Simulation summary

Task: estimate the G0W0@ωB97X-D3(BJ)//ωB97X-D3(BJ) result for gaseous Al(NEtMe)3 (name: tris(ethylmethylamido)aluminium) (remark: not checked against measurements).
Answer: EB of occupied level 2 (numbered from the HOMO, degenerate levels grouped) 8.7 eV, EB of occupied level 3 (numbered from the HOMO, degenerate levels grouped) 11.2 eV, EB of occupied level 4 (numbered from the HOMO, degenerate levels grouped) 11.9 eV, EB of occupied level 5 (numbered from the HOMO, degenerate levels grouped) 12.3 eV, EB of occupied level 6 (numbered from the HOMO, degenerate levels grouped) 12.5 eV and EB of occupied level 7 (numbered from the HOMO, degenerate levels grouped) 12.9 eV

Task: estimate the G0W0@ωB97X-D3(BJ)//ωB97X-D3(BJ) result for gaseous ZnMe(OCH2CF3) (name: methyl(2,2,2-trifluoroethoxo)zinc) (remark: not checked against measurements).
Answer: EB of occupied level 2 (numbered from the HOMO, degenerate levels grouped) 10.7 eV, EB of occupied level 3 (numbered from the HOMO, degenerate levels grouped) 11.4 eV, EB of occupied level 4 (numbered from the HOMO, degenerate levels grouped) 14.0 eV, EB of occupied level 5 (numbered from the HOMO, degenerate levels grouped) 14.0 eV, EB of occupied level 6 (numbered from the HOMO, degenerate levels grouped) 14.5 eV and EB of occupied level 7 (numbered from the HOMO, degenerate levels grouped) 15.1 eV

Q: What does G0W0@ωB97X-D3(BJ)//ωB97X-D3(BJ) give for gaseous GaCl3(CO) (name: carbonyltrichlorogallium) (remark: not checked against measurements)?
A: The EB of occupied level 2 (numbered from the HOMO, degenerate levels grouped) is 12.1 eV, the EB of occupied level 3 (numbered from the HOMO, degenerate levels grouped) is 12.3 eV, the EB of occupied level 4 (numbered from the HOMO, degenerate levels grouped) is 13.5 eV, the EB of occupied level 5 (numbered from the HOMO, degenerate levels grouped) is 15.1 eV, the EB of occupied level 6 (numbered from the HOMO, degenerate levels grouped) is 17.6 eV and the EB of occupied level 7 (numbered from the HOMO, degenerate levels grouped) is 18.6 eV.

Task: estimate the G0W0@ωB97X-D3(BJ)//ωB97X-D3(BJ) result for gaseous ZnH(iPr) (name: hydrido(isopropyl)zinc) (remark: not checked against measurements).
Answer: EB of occupied level 2 (numbered from the HOMO, degenerate levels grouped) 11.7 eV, EB of occupied level 3 (numbered from the HOMO, degenerate levels grouped) 12.0 eV, EB of occupied level 4 (numbered from the HOMO, degenerate levels grouped) 13.6 eV, EB of occupied level 5 (numbered from the HOMO, degenerate levels grouped) 14.0 eV, EB of occupied level 6 (numbered from the HOMO, degenerate levels grouped) 14.9 eV and EB of occupied level 7 (numbered from the HOMO, degenerate levels grouped) 15.2 eV

Task: estimate the G0W0@ωB97X-D3(BJ)//ωB97X-D3(BJ) result for gaseous SnMeF3 (name: trifluoro(methyl)tin) (remark: not checked against measurements).
Answer: EB of occupied level 2 (numbered from the HOMO, degenerate levels grouped) 14.6 eV, EB of occupied level 3 (numbered from the HOMO, degenerate levels grouped) 14.9 eV, EB of occupied level 4 (numbered from the HOMO, degenerate levels grouped) 15.6 eV, EB of occupied level 5 (numbered from the HOMO, degenerate levels grouped) 16.3 eV, EB of occupied level 6 (numbered from the HOMO, degenerate levels grouped) 18.4 eV and EB of occupied level 7 (numbered from the HOMO, degenerate levels grouped) 24.2 eV

Q: What does G0W0@ωB97X-D3(BJ)//ωB97X-D3(BJ) give for gaseous Sn(allyl)2 (name: bis(allyl)tin) (remark: not checked against measurements)?
A: The EB of occupied level 2 (numbered from the HOMO, degenerate levels grouped) is 8.6 eV, the EB of occupied level 3 (numbered from the HOMO, degenerate levels grouped) is 9.7 eV, the EB of occupied level 4 (numbered from the HOMO, degenerate levels grouped) is 11.0 eV, the EB of occupied level 5 (numbered from the HOMO, degenerate levels grouped) is 12.3 eV, the EB of occupied level 6 (numbered from the HOMO, degenerate levels grouped) is 13.1 eV and the EB of occupied level 7 (numbered from the HOMO, degenerate levels grouped) is 13.5 eV.

Q: What does G0W0@ωB97X-D3(BJ)//ωB97X-D3(BJ) give for gaseous Li(MeCp) (name: (methylcyclopentadienyl)lithium) (remark: not checked against measurements)?
A: The EB of occupied level 2 (numbered from the HOMO, degenerate levels grouped) is 7.9 eV, the EB of occupied level 3 (numbered from the HOMO, degenerate levels grouped) is 11.8 eV, the EB of occupied level 4 (numbered from the HOMO, degenerate levels grouped) is 12.1 eV, the EB of occupied level 5 (numbered from the HOMO, degenerate levels grouped) is 12.1 eV, the EB of occupied level 6 (numbered from the HOMO, degenerate levels grouped) is 12.8 eV and the EB of occupied level 7 (numbered from the HOMO, degenerate levels grouped) is 14.1 eV.

Task: estimate the G0W0@ωB97X-D3(BJ)//ωB97X-D3(BJ) result for gaseous InPhCl2 (name: dichloro(phenyl)indium) (remark: not checked against measurements).
Answer: EB of occupied level 2 (numbered from the HOMO, degenerate levels grouped) 10.6 eV, EB of occupied level 3 (numbered from the HOMO, degenerate levels grouped) 11.4 eV, EB of occupied level 4 (numbered from the HOMO, degenerate levels grouped) 11.8 eV, EB of occupied level 5 (numbered from the HOMO, degenerate levels grouped) 11.9 eV, EB of occupied level 6 (numbered from the HOMO, degenerate levels grouped) 12.3 eV and EB of occupied level 7 (numbered from the HOMO, degenerate levels grouped) 12.7 eV

Q: What does G0W0@ωB97X-D3(BJ)//ωB97X-D3(BJ) give for gaseous SnH2Et2 (name: diethyldihydridotin) (remark: not checked against measurements)?
A: The EB of occupied level 2 (numbered from the HOMO, degenerate levels grouped) is 10.3 eV, the EB of occupied level 3 (numbered from the HOMO, degenerate levels grouped) is 11.2 eV, the EB of occupied level 4 (numbered from the HOMO, degenerate levels grouped) is 12.7 eV, the EB of occupied level 5 (numbered from the HOMO, degenerate levels grouped) is 13.1 eV, the EB of occupied level 6 (numbered from the HOMO, degenerate levels grouped) is 14.4 eV and the EB of occupied level 7 (numbered from the HOMO, degenerate levels grouped) is 15.4 eV.

Task: estimate the G0W0@ωB97X-D3(BJ)//ωB97X-D3(BJ) result for gaseous InMe2(NiPr2) (name: (diisopropylamido)dimethylindium) (remark: not checked against measurements).
Answer: EB of occupied level 2 (numbered from the HOMO, degenerate levels grouped) 9.4 eV, EB of occupied level 3 (numbered from the HOMO, degenerate levels grouped) 9.7 eV, EB of occupied level 4 (numbered from the HOMO, degenerate levels grouped) 11.5 eV, EB of occupied level 5 (numbered from the HOMO, degenerate levels grouped) 11.9 eV, EB of occupied level 6 (numbered from the HOMO, degenerate levels grouped) 12.4 eV and EB of occupied level 7 (numbered from the HOMO, degenerate levels grouped) 13.3 eV

Task: estimate the G0W0@ωB97X-D3(BJ)//ωB97X-D3(BJ) result for gaseous InCl(OH2) (name: aquachloroindium) (remark: not checked against measurements).
Answer: EB of occupied level 2 (numbered from the HOMO, degenerate levels grouped) 10.7 eV, EB of occupied level 3 (numbered from the HOMO, degenerate levels grouped) 12.3 eV, EB of occupied level 4 (numbered from the HOMO, degenerate levels grouped) 13.6 eV, EB of occupied level 5 (numbered from the HOMO, degenerate levels grouped) 15.4 eV, EB of occupied level 6 (numbered from the HOMO, degenerate levels grouped) 19.4 eV and EB of occupied level 7 (numbered from the HOMO, degenerate levels grouped) 23.3 eV

Task: estimate the G0W0@ωB97X-D3(BJ)//ωB97X-D3(BJ) result for gaseous ZnMe(OAc) (name: (acetato)(methyl)zinc) (remark: not checked against measurements).
Answer: EB of occupied level 2 (numbered from the HOMO, degenerate levels grouped) 10.8 eV, EB of occupied level 3 (numbered from the HOMO, degenerate levels grouped) 11.2 eV, EB of occupied level 4 (numbered from the HOMO, degenerate levels grouped) 12.5 eV, EB of occupied level 5 (numbered from the HOMO, degenerate levels grouped) 13.7 eV, EB of occupied level 6 (numbered from the HOMO, degenerate levels grouped) 13.8 eV and EB of occupied level 7 (numbered from the HOMO, degenerate levels grouped) 14.0 eV

Q: What does G0W0@ωB97X-D3(BJ)//ωB97X-D3(BJ) give for gaseous Te(NEtMe)2 (name: bis(ethylmethylamido)tellurium) (remark: not checked against measurements)?
A: The EB of occupied level 2 (numbered from the HOMO, degenerate levels grouped) is 8.1 eV, the EB of occupied level 3 (numbered from the HOMO, degenerate levels grouped) is 8.8 eV, the EB of occupied level 4 (numbered from the HOMO, degenerate levels grouped) is 10.8 eV, the EB of occupied level 5 (numbered from the HOMO, degenerate levels grouped) is 11.9 eV, the EB of occupied level 6 (numbered from the HOMO, degenerate levels grouped) is 12.5 eV and the EB of occupied level 7 (numbered from the HOMO, degenerate levels grouped) is 12.8 eV.

Q: What does G0W0@ωB97X-D3(BJ)//ωB97X-D3(BJ) give for gaseous ZnMe(NCO) (name: (isocyanato)(methyl)zinc) (remark: not checked against measurements)?
A: The EB of occupied level 2 (numbered from the HOMO, degenerate levels grouped) is 11.4 eV, the EB of occupied level 3 (numbered from the HOMO, degenerate levels grouped) is 14.3 eV, the EB of occupied level 4 (numbered from the HOMO, degenerate levels grouped) is 15.2 eV, the EB of occupied level 5 (numbered from the HOMO, degenerate levels grouped) is 15.2 eV, the EB of occupied level 6 (numbered from the HOMO, degenerate levels grouped) is 15.2 eV and the EB of occupied level 7 (numbered from the HOMO, degenerate levels grouped) is 16.7 eV.

Q: What does G0W0@ωB97X-D3(BJ)//ωB97X-D3(BJ) give for gaseous ZnEt(OtBu) (name: (tert-butoxo)(ethyl)zinc) (remark: not checked against measurements)?
A: The EB of occupied level 2 (numbered from the HOMO, degenerate levels grouped) is 9.5 eV, the EB of occupied level 3 (numbered from the HOMO, degenerate levels grouped) is 10.4 eV, the EB of occupied level 4 (numbered from the HOMO, degenerate levels grouped) is 12.2 eV, the EB of occupied level 5 (numbered from the HOMO, degenerate levels grouped) is 12.5 eV, the EB of occupied level 6 (numbered from the HOMO, degenerate levels grouped) is 12.7 eV and the EB of occupied level 7 (numbered from the HOMO, degenerate levels grouped) is 13.0 eV.

Task: estimate the G0W0@ωB97X-D3(BJ)//ωB97X-D3(BJ) result for gaseous GaMe3(NH3) (name: amminetrimethylgallium) (remark: not checked against measurements).
Answer: EB of occupied level 2 (numbered from the HOMO, degenerate levels grouped) 11.3 eV, EB of occupied level 3 (numbered from the HOMO, degenerate levels grouped) 13.0 eV, EB of occupied level 4 (numbered from the HOMO, degenerate levels grouped) 13.3 eV, EB of occupied level 5 (numbered from the HOMO, degenerate levels grouped) 14.6 eV, EB of occupied level 6 (numbered from the HOMO, degenerate levels grouped) 18.2 eV and EB of occupied level 7 (numbered from the HOMO, degenerate levels grouped) 21.0 eV